Q: What does G₀W₀@r²SCAN + r²SCAN+rVV10 relaxation energies give for Cl_As in ordered AlSb0.75As0.25 (No. 215) (an ordered alloy) (remark: spin-orbit coupling matters here, and is left out; not converged with the cell's size; not checked against measurements)?
A: The (0/2+) CTL above the VBM is 0.89 eV.

Task: estimate the rev-vdW-DF2//r²SCAN+rVV10 result for the reaction O-H* + Al(OMe)3 → O-Al(OMe)2* + MeOH (first ligand exchange) on α-Al2O3(0001) hydroxylated to 15.3 bridging OH/nm² (1.37 nm² cell) (remark: not checked against measurements).
Answer: adsorption energy E_ads of the reactant (negative = exothermic) -2.49 eV, reaction energy with reactants and products at infinite separation -1.37 eV, reaction energy from separated reactants to separated products at the most favorable site found -1.85 eV, reaction energy from isolated reactants to adsorbed products (before desorption) -2.43 eV and desorption energy of the gas-phase product 1.06 eV